the gas-phase reaction Ta(CH3O)2I3 + CH3OH → Ta(CH3O)3I2 + HI was studied in r2SCAN-D4//ωB97X-D3(BJ) (remark: the same calculation in ωB97M-V missed its lab check on transition metals' reaction enthalpies), where its heat of reaction ΔH at 298 K equals -23.0 kJ/mol. gas-phase ligand exchange between Co(CH2CHCH2)(CO)3 and BCl3 to form CoCl(CO)3 and BCl2CH2CHCH2 was studied in PBE0-D3(BJ)//ωB97X-D3(BJ) (remark: not checked against measurements), where its heat of reaction ΔH at 298 K equals -3.6 kJ/mol. Within ωB97M-V//ωB97X-D3(BJ), the gas-phase ligand exchange Nb((CH3)3CN)(N(CH3)2)3 + AlH(CH3)2 → NbH((CH3)3CN)(N(CH3)2)2 + Al(N(CH3)2)(CH3)2 (remark: not checked against measurements) is found to have a heat of reaction ΔH at 298 K of -12.0 kJ/mol, a ΔG_rxn (100 °C, 1 bar) of -18.4 kJ/mol, a ΔG_rxn (200 °C, 1 bar) of -20.5 kJ/mol, a ΔG_rxn (300 °C, 1 bar) of -22.6 kJ/mol and a ΔG_rxn (400 °C, 1 bar) of -24.7 kJ/mol. gas-phase ligand exchange between SnH2Cl2 and BH3 to form SnH3Cl and BH2Cl was studied in PBE0-D3(BJ)//ωB97X-D3(BJ) (remark: not checked against measurements), where its heat of reaction ΔH at 298 K equals -18.9 kJ/mol. Within PW6B95-D3(BJ)//ωB97X-D3(BJ), the gas-phase reaction AlH(CH3)2 + CH3C(O)OH → AlH(CH3C(O)O)(CH3) + CH4 is found to have a heat of reaction ΔH at 298 K of -223.9 kJ/mol. gas-phase ligand exchange between MoBr4 and SiH(CH3)3 to form MoHBr3 and SiBr(CH3)3 was studied in r2SCAN-D4//ωB97X-D3(BJ) (remark: not checked against measurements), where its heat of reaction ΔH at 298 K equals 13.9 kJ/mol. Within PBE0-D3(BJ)//ωB97X-D3(BJ), the gas-phase abstraction reaction between Sc(N(CH3)2)3 and CH3 producing Sc(CH3NCH2)(N(CH3)2)2 plus CH4 (remark: the same calculation in ωB97M-V missed its lab check on transition metals' reaction enthalpies) is found to have a heat of reaction ΔH at 298 K of -97.9 kJ/mol. Within ωB97M-V//ωB97X-D3(BJ), the gas-phase reaction SiH(CH3)3 + PH3 → CH3SiH(CH3)PH2 + CH4 is found to have a heat of reaction ΔH at 298 K of -18.4 kJ/mol, a ΔG_rxn (100 °C, 1 bar) of -20.4 kJ/mol, a ΔG_rxn (200 °C, 1 bar) of -20.9 kJ/mol, a ΔG_rxn (300 °C, 1 bar) of -21.4 kJ/mol and a ΔG_rxn (400 °C, 1 bar) of -21.8 kJ/mol. gas-phase ligand exchange between Ti(CH3)Cl3 and AlH(CH3)2 to form TiH(CH3)Cl2 and Al(CH3)2Cl was studied in PW6B95-D3(BJ)//ωB97X-D3(BJ) (remark: not checked against measurements), where its heat of reaction ΔH at 298 K equals 20.1 kJ/mol. Within ωB97M-V//ωB97X-D3(BJ), the gas-phase reaction WCl5 + PH3 → W(PH2)Cl4 + HCl (remark: this method missed its lab check on transition metals' reaction enthalpies; strong spin-orbit coupling is left out) is found to have a heat of reaction ΔH at 298 K of 34.6 kJ/mol, a ΔG_rxn (100 °C, 1 bar) of 32.7 kJ/mol, a ΔG_rxn (200 °C, 1 bar) of 31.7 kJ/mol, a ΔG_rxn (300 °C, 1 bar) of 30.4 kJ/mol and a ΔG_rxn (400 °C, 1 bar) of 28.9 kJ/mol. the gas-phase reaction SiH2FI + HF → SiH2F2 + HI was studied in CCSD(T)//ωB97X-D3(BJ), where its heat of reaction ΔH at 298 K equals -73.2 kJ/mol. Within ωB97M-V//ωB97X-D3(BJ), the gas-phase oxidative addition Ir(acac)(CO) + HBr → IrH(acac)Br(CO) (acac: acetylacetonate) (remark: this method missed its lab check on transition metals' reaction enthalpies) is found to have a heat of reaction ΔH at 298 K of -222.6 kJ/mol, a ΔG_rxn (100 °C, 1 bar) of -168.1 kJ/mol, a ΔG_rxn (200 °C, 1 bar) of -153.0 kJ/mol, a ΔG_rxn (300 °C, 1 bar) of -138.1 kJ/mol and a ΔG_rxn (400 °C, 1 bar) of -123.1 kJ/mol. the vapor-phase protonolysis of Sc(N(CH3)2)3 with CH3OH, yielding Sc(N(CH3)2)2(CH3O) + HN(CH3)2 was studied in r2SCAN-D4//ωB97X-D3(BJ) (remark: the same calculation in ωB97M-V missed its lab check on transition metals' reaction enthalpies), where its heat of reaction ΔH at 298 K equals -80.9 kJ/mol. Within optB88-vdW//PBE0-D3(BJ), the gas-phase reaction CH2CHNCCH2 → CH2CNH + C2H2 (remark: not checked against measurements) is found to have a ΔH_rxn at 298 K of 153.3 kJ/mol. the vapor-phase conversion of MoI4 to Mo((CH3)3CNH)I3 by protonolysis with (CH3)3CNH2 (byproduct HI) was studied in r2SCAN-D4//ωB97X-D3(BJ) (remark: the same calculation in ωB97M-V missed its lab check on transition metals' reaction enthalpies), where its heat of reaction ΔH at 298 K equals 26.0 kJ/mol. the gas-phase reaction MoCl4 + PH3 → Mo(PH2)Cl3 + HCl was studied in PBE0-D3(BJ)//ωB97X-D3(BJ) (remark: the same calculation in ωB97M-V missed its lab check on transition metals' reaction enthalpies), where its heat of reaction ΔH at 298 K equals 57.3 kJ/mol.